Computed values

r²SCAN gives a neutral Na interstitial in Cs2NaTlF6 [Fm-3m] (40-atom cell, from the pure elements) an energy of formation of 0.0 eV.
GGA-PBEsol predicts that a Rb dopant on a Ba site in scheelite-type barium tungsten oxide (1 in 4) has a substitutional energy of 5.5 eV.
SevenNet-l3i5 (machine-learned potential) gives Pd8Ni3Pt [P1] a compression modulus of 162 GPa.
HSE predicts that niobium metal(10-10) [P63/mmc] (14.1 Å film) has a theoretical energy band gap of 0.0 eV. As measured, bulk Nb (phase not stated) has a band gap of 0 eV (a metal, no gap).
HSE gives Fr2RbLuF6(110) [Fm-3m] (10.2 Å film) a theoretical direct gap Eg,dir of 6.854 eV.
GGA-PBEsol predicts that a neutral In vacancy in La3In4Ge [I4/mcm] (32-atom cell, from the pure elements) has an energy of formation of 1.5 eV.
vdW-DF3-opt2 predicts that Zn6S5Te(100) [C2] (11.6 Å film) (remark: doubtful: it includes the strain energy of another functional's geometry) has an E_surf of 0.6 J m-2.
GGA-PBEsol gives CoAl5(10-10) [P-3m1] (7.3 Å film) a density of states within about 0.2 eV of the Fermi energy of 0.643 states/eV per atom and a highest spin magnetic moment among all atomic sites of 0.552 Bohr magnetons.
vdW-DF2 predicts that Ti2IrO5 [C2/m] (remark: doubtful: it includes the strain energy of another functional's geometry) has a formation energy per atom of -2.4 eV atom⁻¹.
rMGGAC predicts that InB4Sb5 [Cm] has a density of states within about 0.4 eV of the Fermi energy of 0.068 states/eV per atom.
HSE predicts that KTbS2 [R-3m] (remark: doubtful) has a theoretical widest DOS gap near the Fermi level EF of 3.055 eV.
OFR2 gives a neutral N interstitial defect in TaFe4Zn [F-43m] (24-atom cell) a density of states within about 0.4 eV of the Fermi energy of 0.699 states/eV per atom, a spin polarization ratio near the Fermi energy of -6.41 %, a total spin magnetic moment of the cell of 24 Bohr magnetons and a highest spin magnetic moment among all atomic sites of 1.975 Bohr magnetons.